Crystal & Symmetry & Functional & Result \\
\hline
monoclinic Hf$_5$As$_5$O$_2$ & C2/m, #12 & PBE & density 10.27 g/cm3; average distance from each atom to its closest neighbor 2.410 angstrom; a-axis lattice constant 12.38 angstrom; cell parameter along the b axis 3.518 angstrom; c-axis lattice parameter 9.805 angstrom; β (conventional cell) 100.5 deg \\
monoclinic Hg$_4$S$_3$Se & Pm, #6 & PET-OMAD-S (machine-learned potential) & atomic volume 26.2 Å^3/atom \\